Calculated properties

Within r2SCAN, rhombohedral Na-Pd-Au compound Na6PdAu2 [R-3m, rhombohedral] is found to have a volume of 23.9 Å³/atom.